* bare W(110), H2O adsorbed on a full inhibitor layer of methoxytrimethylsilane (bound by SiMe3(OMe) → SiC4H11O* + ½ H2; 2.7 per nm²), 1.48 nm² cell: r2SCAN+rVV10 (remark: some of the layer's molecules broke further as it was packed) minimum O(molecule)–W(surface) distance 2.34 Å, minimum H(molecule)–O(surface) distance 2.06 Å, Bader charge of the adsorbate -0.03 e